| formula | case | theory | remark | result |
|---|---|---|---|---|
| interstitial O in amorphous In-Ga-Zn oxide (In:Ga:Zn = 1:1:2) | at a site where it rests at charge 0 as a peroxide ion, with O bonded to Ga at 1.93 Å, In at 2.19 Å, and O bonded to In at 2.07 Å, Zn at 2.20 Å | r2SCAN | a learned potential made the glass; not checked against measurements, and a related check on crystals missed; a single hole may be bound too weakly; one site in one model | charge-state transition level (0/-1) under the CBM 0.73 eV; charge-state transition level (-1/-2) under the CBM 0.81 eV; charge-state transition level (0/-1) referenced to the VBM 0.65 eV; charge-state transition level (-1/-2) referenced to the VBM 0.56 eV |
| C_B next to an adsorbed H atom in freestanding single-layer h-BN | - | r²SCAN+rVV10 | the conduction band edge is a weakly bound state; such values missed their lab check | charge-state transition level (0/-1) under the CBM -0.56 eV |
| N on O's site in amorphous InGaZnO4 | at an O site originally bonded to Ga at 1.90 Å, Zn at 2.13 Å, In at 2.18 Å, In at 2.25 Å | DD-PBE0 | a learned potential made the glass; not checked against measurements, and a related check on crystals missed; one site in one model | charge-state transition level (+1/-1) under the CBM 1.40 eV; charge-state transition level (+1/-1) referenced to the VBM 2.13 eV |
| a-In-Zn-O (In:Zn = 1:1) containing an O_i defect | site forming a peroxide O–O dimer in charge state 0, first O bound to In (2.16 Å) and In (2.16 Å), second to Zn (2.01 Å) and In (2.23 Å) | HSE06 | a learned potential made the glass; not checked against measurements, and a related check on crystals missed; a single hole may be bound too weakly; one site in one model | charge-state transition level (0/-1) under the CBM -0.14 eV; charge-state transition level (-1/-2) under the CBM 1.13 eV; charge-state transition level (0/-1) referenced to the VBM 2.23 eV; charge-state transition level (-1/-2) referenced to the VBM 0.97 eV |
| one F atom replacing one O atom in amorphous In-Ga-Zn oxide (In:Ga:Zn atomic ratio 5:1:3) | oxygen site, original nearest neighbors: Ga 1.85 Å, Zn 1.94 Å, Zn 1.95 Å | r2SCAN | a learned potential made the glass; not checked against measurements; one site in one model; in a larger cell the conduction band may take its electrons | charge-state transition level (+1/-1) under the CBM -0.79 eV |
| V_O in amorphous In-Ga-Zn-O (In:Ga:Zn = 3:1:1 at. ratio) | 168-atom supercell, sample 2 | HISS | a learned potential made the glass; not checked against measurements | E_CBM − ε(+2/0), each charge state in its own ground-state site -0.58 eV |
| N-for-O substitution in amorphous In-Ga oxide with 1 In to every 1 Ga | on a host O site, original nearest neighbours Ga (1.82 Å), Ga (2.01 Å), In (2.16 Å) and In (2.20 Å) | DD-PBE0 | a learned potential made the glass; not checked against measurements, and a related check on crystals missed; a single hole may be bound too weakly; one site in one model; includes a lasting rearrangement of the glass | charge-state transition level (0/-1) under the CBM 1.07 eV; charge-state transition level (0/-1) referenced to the VBM 2.43 eV |
| hydrogen interstitial defect in amorphous In-Ga-Zn oxide of metal composition In:Ga:Zn = 1:3:2 | 168-atom supercell, sample 1 | DD-PBE0 | a learned potential made the glass; not checked against measurements | charge transition level ε(+1/-1) below the CBM using the lowest-energy site of each charge state (-1 state restricted to the hydride) -0.10 eV; E_CBM − ε(+1/-1), each charge state in its own ground-state site 0.10 eV |